Calculated properties

Formula, Symmetry, System, Functional, Result
Ba2PdGe3, Fmmm, (012) surface, r2SCAN, vacuum work function 3.10 eV
monoclinic Ni₃Cu₃Li₄Te₂O₁₆, C2, "v_O⁰ center, oxygen chemical potential at its upper limit", r2SCAN, formation energy 1.07 eV